First-principles data

compound & system & method & remark & log10 of the uptake rate on W(110) over that on Si3N4 (250 °C) \\
\hline
bare W(110) vs. amorphous Si$_{3}$N$_{4}$, NH$_{2}$ and NH densities 4.3 and 4.3 nm⁻² & initial uptake of MoCl5 after the inhibitor C6H6 (100 Pa; a full layer wherever it stays), precursor at 10 Pa & transition-state theory on r2SCAN+rVV10 (no better than guessing on published processes) & this method missed its lab check on sticking probabilities; first steps on ideal surfaces, not a film's selectivity; one patch of a glass that a learned potential made; the slab has a lower form; this approach missed its lab check on selectivity; uptake on Si3N4 may be too high; uptake on W(110) is rough & 0.0 \\